{"formula": "dried non-crystalline SiO2 with strained, surface-exposed Si and an areal density of 1.4 free OH per nm²", "case": "band of the antisymmetric Si-C stretch of CH3 bonded to Si (mixed with the rock of CH3 bonded to Si; 2 modes per cell) at the reacting site after the step O-H* + SiMe3(NMe2) → O-SiMe3* + HNMe2, simulation cell of 1.5 nm²", "xc": "r2SCAN+rVV10", "remark": "not checked against measurements; one small patch, and a learned potential made the glass; the product may have lower forms", "surface-normal component of the infrared intensity per cell [km/mol]": 1.3}